DFT results

Within optB88-vdW, a neutral Se vacancy in LuTlSe2 in R-3m (28-atom cell, from the pure elements) (remark: doubtful: it includes the strain energy of another functional's geometry) is found to have a defect formation energy of 4.07 eV. Si$_3$C$_2$Sn in P1 was studied in PET-OMat-S (machine-learned potential), where its shear modulus (Hill average) equals 83.59 GPa and its Young's modulus (Hill average) equals 203.7 GPa. Ti$_{i}$ (q = 0) in barium tin titanium oxide (Ba$_2$SnTiO$_6$) in Amm2 (cell size N$_{atoms}$ = 30) was studied in r2SCAN0 (remark: doubtful), where its calculated widest gap near the Fermi level equals 2.148 eV. SnSi$_2$C$_3$ (1 0 0) in Imm2 (9.7 Å thick) was studied in HSE06@PBE, where its ionization energy equals 5.65 eV. ZrTi3N4 in C2/m was studied in GGA-PBEsol, where its lattice constant a equals 10.07 Å, its lattice constant b equals 3.038 Å, its lattice constant c equals 5.288 Å and its β of the conventional cell equals 99.97 °. Within GGA-PBEsol, the (11-20) face of tantalum niobium nitride (TaNbN$_2$) in P-6m2 (4.4 Å thick) is found to have a surface energy of 2.83 J/m2. As$_{N}$ (next to 3 Ga and 1 Sc) in gallium scandium nitride (Ga$_2$ScN$_3$) in P6$_3$mc (1 out of 24) was studied in vdW-DF-cx (remark: doubtful: it includes the strain energy of another functional's geometry), where its substitution energy equals 2.11 eV. Within GGA-PBEsol, KO$_4$Br in I4$_1$/a is found to have a mean electron mass of 0.84 m_e. Within GGA-PBEsol, GaAl$_3$Sb$_3$As in Amm2 is found to have a shear modulus (Hill average) of 29.63 GPa, a Young's modulus (Hill average) of 75.50 GPa, a highest zone-centre vibration of the computed cell of 344.4 cm⁻¹, an energy of mixing from GaAl3As4 and GaAl3Sb4 in the Amm2 structure of 36.76 meV/atom, a Poisson's ratio (Hill average) of 0.274 and a Vickers hardness (empirical estimate) of 4.474 GPa. Within GGA-PBE, β-Ge$_3$N$_4$ (remark: doubtful: it includes the strain energy of another functional's geometry) is found to have an energy of formation of -0.02 eV/atom. In the lab, Ge3N4 (phase not stated) shows a formation enthalpy of -68.2 kJ/mol, or -0.101 eV/atom (298 K). Within HSE06@PBE, calcium cadmium tin oxide (CaCdSn$_2$O$_6$) in R3 is found to have a calculated band gap of 3.42 eV. Within GGA-PBE, the (1 0 0) face of W-Mo compound W$_3$Mo$_2$ in C2/m (19.5 Å thick) is found to have a work function of 4.30 eV.